First-principles data

PBEsol gives an In substitutional on Ir (InIr) (site 3 of 3) in RuIr₃ (space group C2/m) (1-in-24 replacement) a density of states N(E) averaged over approximately EF ± 0.4 eV of 0.893 states/eV per atom.